{"formula": "amorphous InGaZnO4", "case": "hydroxyl's H at interstitial H (charge -1; with two electrons trapped on metals)", "xc": "LAK on r2SCAN geometries", "remark": "such values missed their lab check, which had only other elements; a learned potential made the glass; some sites may ionize in a larger cell; some sites aren't minima in HSE06; most sites include a lasting rearrangement of the glass; most sites are probably less stable than at charge +1", "magnitude of the ²H NQCC C_Q, 14-site average for O–H groups bound through O to 1 In and 2 Zn [MHz]": 0.257}